Calculated properties

1. solid Al(NMe3)2Cl3, molecular crystal, space group Pnma, Z = 4: r²SCAN-D4//rev-vdW-DF2 (remark: the same calculation in rev-vdW-DF2 missed its lab check on differences between like compounds) static sublimation energy (no vibrations) 89.1 kJ/mol, sublimation enthalpy at 298 K (estimated as the static energy minus 2RT) 84.1 kJ/mol, D4 dispersion part of the static sublimation energy 53.4 kJ/mol
2. solid Zn(C8H16NS2)2 (C8H16NS2 has SMILES CCCN(C(=S)[S-])C(C)CC), molecular solid, space group P21/c, 4 f.u. per primitive cell, ordered approximation to the disordered crystal: rev-vdW-DF2 (remark: this method missed its lab check on differences between like compounds; this functional's sublimation energies depend on the pseudopotentials) static sublimation energy (no vibrations) 178.1 kJ/mol, sublimation enthalpy at 298 K 174.5 kJ/mol, energy to separate the crystal into unrelaxed molecules 185.4 kJ/mol, energy change of a free molecule on relaxing from its shape in the crystal -7.3 kJ/mol
3. solid Ni(hfac)2(thf)2, molecular crystal, sp. gr. P42/mnm, Z(primitive) = 2: r²SCAN+rVV10//rev-vdW-DF2 (remark: the same calculation in rev-vdW-DF2 missed its lab check on differences between like compounds) static sublimation energy (no vibrations) 137.3 kJ/mol, sublimation enthalpy at 298 K (estimated as the static energy minus 2RT) 132.3 kJ/mol
4. solid Mo(C10H16Si)(CO)3 (C10H16Si has SMILES Cc1ccc([Si](C)(C)C)cc1), molecular solid in P21/c, primitive cell of 4 formula units, assumed to pack like the corresponding chromium compound: r²SCAN+rVV10//rev-vdW-DF2 (remark: the same calculation in rev-vdW-DF2 missed its lab check on differences between like compounds) static sublimation energy (no vibrations) 129.6 kJ/mol, sublimation enthalpy at 298 K (estimated as the static energy minus 2RT) 124.7 kJ/mol
5. solid C6H16Cl2GeN2 (SMILES CN(C)CC[N+](C)(C)[Ge-]([Cl])[Cl]), molecular crystal, space group P21/c, 4 formula units per primitive cell: r²SCAN-D4//rev-vdW-DF2 (remark: the same calculation in rev-vdW-DF2 missed its lab check on differences between like compounds) static sublimation energy (no vibrations) 111.3 kJ/mol, sublimation enthalpy at 298 K (estimated as the static energy minus 2RT) 106.4 kJ/mol, D4 dispersion part of the static sublimation energy 50.0 kJ/mol
6. sublimation of 1/4 Mo₄F₂₀(s) to MoF₅(g), crystal of discrete molecules packed in C2/m, 1 f.u. in the primitive cell: PBE0-D4//rev-vdW-DF2 (remark: the same calculation in rev-vdW-DF2 missed its lab check on differences between like compounds) static sublimation energy (no vibrations) 105.8 kJ/mol, sublimation enthalpy at 298 K 100.7 kJ/mol
7. sublimation Ga2(hmds)2(C7H17N2)2H2(s) → Ga2(hmds)2(C7H17N2)2H2(g) (C7H17N2 has SMILES CN(C)CC(C)(C)C[NH-]), molecular crystal, sp. gr. P21/c, Z(primitive) = 2: PBE0-D4//rev-vdW-DF2 (remark: the same calculation in rev-vdW-DF2 missed its lab check on differences between like compounds) static sublimation energy (no vibrations) 153.5 kJ/mol, sublimation enthalpy at 298 K (estimated as the static energy minus 2RT) 148.5 kJ/mol, D4 dispersion part of the static sublimation energy 182.9 kJ/mol
8. sublimation 1/2 In2(C6H12NO)2(Me)4(s) → InC8H18NO(g) (C6H12NO has SMILES CC([O-])=NC(C)(C)C), molecular crystal, space group P-1, hypothetical packing copied from the Al analogue: r²SCAN+rVV10//rev-vdW-DF2 (remark: the same calculation in rev-vdW-DF2 missed its lab check on differences between like compounds) static sublimation energy (no vibrations) 110.9 kJ/mol, sublimation enthalpy at 298 K 105.2 kJ/mol